Computed values

At the r2SCAN level, TiCaO3 [#221] (lattice parameters set to PbTiO3 values) shows a lowest Γ-point phonon frequency excluding acoustic modes (imaginary reported as negative) of -185.9 cm⁻¹, an average high-frequency dielectric constant of 5.691, a polarization-averaged long-wavelength refractive index of 2.385 and a linear birefringence (e-ray index minus o-ray index) of 0.000. In the lab, unstrained TiCaO3 (Pnma) shows an electronic permittivity of 6 (300 K). In the lab, unstrained TiCaO3 (perovskite, Pnma) shows a refractive index of 2.38 (at 589 nm, mean index) and a size of the birefringence of 0.017 (at 589 nm).